Calculated properties

formula, space group, case, theory, result
MoAg, Cmmm, +1.2% biaxial strain in the (010) plane, LAK, N(E) within ~0.2 eV of E_F 0.718 states/eV per atom; average band velocity magnitude at E_F 5.537 10⁵ m/s
Ba2LaTaO6, Pmm2, at 4 GPa, GGA-PBEsol, one-third of the trace of the high-frequency dielectric tensor 4.408; long-wavelength index of refraction (isotropic average) 2.100